Simulation summary

According to DFT-LDA, antiperovskite Fe$_3$RhN (space group #221) (biaxial ε$_∥$ = +0.5%, (001) plane) has a DOS within ~0.2 eV of E$_F$ of 1.142 states/eV per atom, a spin polarization ratio near the Fermi energy of -20.23 % and a largest local spin magnetic moment μ$_{spin}$ of 2.403 μ_B.
At the DFT (PBEsol) level, Pb$_2$SnTiO$_6$ (space group #225) shows a harmonic average of the effective mass of holes over crystal directions of 0.530 m_0, a Voigt–Reuss–Hill shear modulus of 46.31 GPa, a polycrystalline Young's modulus (Hill) of 127.7 GPa, a c$_{11}$ of 296.7 GPa and a c$_{12}$ of 116.3 GPa.
At the RPBE level, TiNbCoAl$_5$ (space group #123) shows a V/N of 15.5 A^3/atom.
At the PET-MAD-S 1.6 (machine-learned potential) level, Sn4Ge5C (space group R3m) shows a Voigt–Reuss–Hill shear modulus of 20.23 GPa, a polycrystalline Young's modulus (Hill) of 54.10 GPa, a c$_{11}$ of 76.80 GPa, a c$_{12}$ of 49.23 GPa, a c$_{13}$ of 32.91 GPa and a c$_{33}$ of 116.4 GPa.